Simulation summary

Pt(CH$_{2}$CHCH$_{2}$)$_{2}$* → Pt(CH$_{2}$CHCH$_{2}$)* + CH$_{2}$CHCH$_{2}$* on Si-terminated PtSi(011) (lattice parameters b < a < c) by r2SCAN+rVV10//rev-vdW-DF2 (remark: this method puts whole depositions too far uphill) -> reaction energy with each species adsorbed separately -0.24 eV
clean (110) surface of tungsten, reaction ZrCp(NMe2)3 → Zr(C5H5)(NMe2)2* + NMe2* (ZrCp(NMe2)3 = (cyclopentadienyl)tris(dimethylamido)zirconium), 1.13 nm² surface unit cell by rev-vdW-DF2//r2SCAN+rVV10 (remark: not checked against measurements) -> reaction energy from the separated reactants to the adsorbed products, with the surface annealed -3.86 eV
amorphous SiO2 with 4.1 Si-CH3 per nm², etch step (*O)3Si(CH3) + HF(g) → (*O)2SiF(CH3) + *OH (HF breaking the Si-O back bond), at the Si that starts bonded to O at 1.61, O at 1.64, O at 1.66 and C at 1.84 Å, whose 1.66 Å bond breaks, 1.45 nm² cell by HSE06-D3(BJ)//r2SCAN+rVV10 (remark: not checked against measurements; may include the release of crowding strain; one patch of a glass that a learned potential made; one site of one small amorphous model) -> product energy minus the sum of the isolated reactant energies -1.58 eV
the reaction Al(CH2CHCH2)Cl2* → Al(CH2CHCH2)Cl* + Cl* on Al/Ir-terminated IrAl(110) by RPBE//rev-vdW-DF2 (remark: this method puts whole depositions too far uphill) -> reaction energy with each species adsorbed separately 0.06 eV
reaction of adsorbed cyclo[CCHCHCHCHCH] with adsorbed O to adsorbed cyclo[CCCHCHCHCH] and OH on Ru(10$\bar{1}$1) by r2SCAN+rVV10//rev-vdW-DF2 (remark: not checked against measurements) -> reaction energy with each species adsorbed separately 0.33 eV
splitting of chemisorbed SiHCl$_{2}$ into adsorbed SiHCl and a chlorine adatom on Si-terminated MoSi$_{2}$(112) with the tetragonal structure by r2SCAN+rVV10//rev-vdW-DF2 (remark: not checked against measurements) -> reaction energy with each species adsorbed separately -0.44 eV
the reaction acac* + O* → CH3C(O)CHC(CH2)O* + OH* on Co(0001), acac: acetylacetonate by RPBE//rev-vdW-DF2 (remark: not checked against measurements) -> reaction energy with each species adsorbed separately 0.40 eV
amorphous Ta$_{2}$O$_{5}$ with 4.7 OH per 100 Å² of surface, reaction OH* + EtOH → OEt* + H2O (EtOH = ethanol), 1.27 nm² surface unit cell by HSE06-D3(BJ)//r2SCAN+rVV10 (remark: not checked against measurements; one patch of a glass that a learned potential made; the slab has a lower form) -> reaction energy from the separated reactants to the adsorbed products -0.90 eV, overall energy change of reaction from isolated reactants to isolated products -0.34 eV, product desorption energy 0.56 eV
*Al(C₂H₅)₂ + *RhCl₃ → *Al(C₂H₅)₂Cl + *RhCl₂ on the mixed Al/Rh-terminated RhAl(110) surface by optB88-vdW//rev-vdW-DF2 (remark: this method puts whole depositions too far uphill) -> reaction energy with each species adsorbed separately -1.06 eV
clean molybdenum (110) surface, reaction Et* + H* → C2H6 (ligand's removal by adsorbed hydrogen; following C2H6 → Et* + H*), surface cell area 1.12 nm² by r2SCAN+rVV10 (remark: not checked against measurements) -> ΔE$_{rxn}$ (separated products) 1.23 eV, energy of reaction to the adsorbed products (desorption not included) 0.90 eV, E$_{des}$ of the gaseous product 0.32 eV
reaction CHCHCHCHCHO* + O* → CHCHCHCCHO* + OH* on the Ir(111) surface by rev-vdW-DF2 (remark: not checked against measurements) -> reaction energy with each species adsorbed separately 0.05 eV
dissociation of adsorbed SiCl$_{2}$I into SiClI* and Cl* on Si-terminated NiSi$_{2}$(111) by r2SCAN+rVV10//rev-vdW-DF2 (remark: not checked against measurements) -> reaction energy with each species adsorbed separately 0.05 eV
elementary step CH$_{3}$CH$_{2}$OH* + * → CH$_{2}$CH$_{2}$OH* + H* on Cu(111) by optB88-vdW//rev-vdW-DF2 (remark: not checked against measurements) -> reaction energy with each species adsorbed separately 0.84 eV
the reaction cyclo[C(CH2CH3)(SiI2)CHCHCHCH]* → cyclo[C(CH2CH3)(SiI)CHCHCHCH]* + I* on Si-terminated CoSi2(111) by RPBE//rev-vdW-DF2 (remark: not checked against measurements) -> reaction energy with each species adsorbed separately -0.50 eV
elementary step CH$_{3}$CH$_{2}$CH$_{2}$* + * → CH$_{3}$CHCH$_{2}$* + H* on Ni(111) by r2SCAN+rVV10//rev-vdW-DF2 (remark: not checked against measurements) -> reaction energy with each species adsorbed separately -0.42 eV
reaction Ti(CH3NCH2)(N(CH3)2)3* → Ti(N(CH3)2)3* + CH3NCH2* on Si-terminated C49-TiSi2(021) (axes a < c < b) by optB88-vdW//rev-vdW-DF2 (remark: this method puts whole depositions too far uphill) -> reaction energy with each species adsorbed separately -0.10 eV
the reaction NbBr3* → NbBr2* + Br* on Si-terminated NbSi2(10-12) by rev-vdW-DF2 (remark: this method puts whole depositions too far uphill; the surface itself rearranges) -> reaction energy with each species adsorbed separately -0.19 eV
hydroxylated bixbyite In2O3(111), with 3.4 bridging OH per nm², reaction OH* + CF3COOH → O2CCF3* + H2O (surface group's replacement), 1.78 nm² cell by RPBE//r2SCAN+rVV10 (remark: not checked against measurements; the product isn't quite the equation's) -> reaction energy after desorption of the gaseous product, relative to the separated reactants -0.28 eV, product-complex energy relative to the separated reactants (products adsorbed, not yet desorbed) -0.54 eV, E$_{des}$ of the gaseous product 0.27 eV
clean TiN(100), reaction Hthd → thd* + H* (by O-H scission, with the H going to the surface's N; Hthd = 2,2,6,6-tetramethyl-3,5-heptanedione (enol)), 1.78 nm² surface unit cell by r2SCAN+rVV10 (remark: not checked against measurements) -> reaction energy from the separated reactants to the adsorbed products -2.04 eV
the reaction CH3CHCH2N(CH3)CH3* → CH3CHCHN(CH3)CH3* + H* on Al-terminated θ-CuAl2(001) by r2SCAN+rVV10//rev-vdW-DF2 (remark: not checked against measurements) -> reaction energy with each species adsorbed separately 0.36 eV
splitting of CHCNH* into co-products CNH* and CH* on the (111) face of rhodium by optB88-vdW//rev-vdW-DF2 (remark: not checked against measurements) -> reaction energy with each species adsorbed separately -0.51 eV
bare platinum (111) facet, etch step Cl2(g) → Cl (on 1 Pt) + Cl (on 3 Pt) (Cl2 breaking its Cl-Cl bond), surface unit cell of 1.07 nm² by RPBE//r2SCAN+rVV10 (remark: not checked against measurements; its electronic state is in doubt) -> reaction energy with the separated reactants as the zero of energy -1.55 eV
Si(111) with one F bonded to every outermost Si atom, etch step (*Si)3SiF + H(g) → (*Si)2SiHF + *Si• (H• breaking the Si-Si back bond), surface unit cell of 1.15 nm² by HSE06-D3(BJ)//r2SCAN+rVV10 with a CCSD(T) cluster correction (remark: not checked against measurements; its electronic state is in doubt) -> reaction energy with the separated reactants as the zero of energy -0.82 eV
dissociation of adsorbed CH$_{2}$CH into C$_{2}$H$_{2}$* and H* on Al-terminated RuAl(100) by RPBE//rev-vdW-DF2 (remark: not checked against measurements) -> reaction energy with each species adsorbed separately 0.41 eV
SiICH₂CHCH₂* -> SiCH₂CHCH₂* + I* on IrSi(011) with Si termination, in the b < a < c setting by r2SCAN+rVV10//rev-vdW-DF2 (remark: not checked against measurements) -> reaction energy with each species adsorbed separately 0.28 eV
beta-Si$_{3}$N$_{4}$ (0001) with 6.0 OH and 6.0 NH groups per nm², reaction Ru(tmm)(CO)3 → Ru(tmm)(CO)2* + CO (Ru(tmm)(CO)3 = tricarbonyl(trimethylenemethane)ruthenium) at a full inhibitor layer of (dimethylamino)trimethylsilane (bound by SiMe3(NMe2) + H* → SiC3H9* + C2H7N; 2.0 per nm²), less one molecule per cell,, 1.50 nm² surface unit cell by ωB97M-V//r2SCAN+rVV10 (remark: not checked against measurements; the slab has a lower form) -> reaction energy from the separated reactants to the adsorbed products 0.27 eV, overall energy change of reaction from isolated reactants to isolated products 0.46 eV
reaction AlH(acac)* → Al(acac)* + H* on Al/Sc-terminated Al3Sc(111), acac: acetylacetonate by r2SCAN+rVV10//rev-vdW-DF2 (remark: this method puts whole depositions too far uphill) -> reaction energy with each species adsorbed separately -0.07 eV
MoONCl* decomposition to MoON* + Cl* over Mo/N-terminated β-Mo$_{2}$N(001) by optB88-vdW//rev-vdW-DF2 (remark: this method puts whole depositions too far uphill) -> reaction energy with each species adsorbed separately 0.34 eV
elementary step SiH$_{3}$SiH$_{2}$SiH$_{2}$* → SiH$_{3}$SiH$_{2}$* + SiH$_{2}$* on Si-terminated RhSi(011) in the MnP structure (b < a < c setting) by RPBE//rev-vdW-DF2 (remark: not checked against measurements; an adsorbate has partly split) -> reaction energy with each species adsorbed separately -0.66 eV
Si(001)-(2×1):Cl surface, apart from the reacting sites, reaction GeH2(g) → GeH2* (addition to dangling bonds; the Ge atom bridges the two sites) at the two atoms of one dimer (bare Ge and bare Ge), surface cell area 2.36 nm² by ωB97M-V//r2SCAN+rVV10 with a CCSD(T) cluster correction (remark: not checked against measurements) -> reaction energy with the separated reactants as the zero of energy, to the product -2.83 eV
amorphous TiO$_{2}$ with 4.1 OH per 100 Å² of surface, reaction Ru(dmbd)(CO)3 → Ru(dmbd)(CO)2* + CO (Ru(dmbd)(CO)3 = tricarbonyl(2,3-dimethylbutadiene)ruthenium), 1.46 nm² surface unit cell by r2SCAN+rVV10 (remark: not checked against measurements; one patch of a glass that a learned potential made) -> reaction energy from the separated reactants to the adsorbed products 0.34 eV, overall energy change of reaction from isolated reactants to isolated products 0.63 eV, product desorption energy 0.29 eV
amorphous silicon oxycarbide with 9% C and no H (modelled as Si42C10O64), reaction Si-C + H2O → Si-OH + H-C of one molecule with one Si-C bond, at one 1.89 Å bond picked as typical, with the attacked Si bonded to 3 O and 1 C, and the leaving C to 4 Si at angles of 107°, 114° and 117° to the bond by r2SCAN+rVV10 (remark: this method missed its lab check on reaction energies; the glass is a bond-switching model) -> overall reaction energy from the free gas molecule and guest-free glass to the product (negative if downhill) 0.72 eV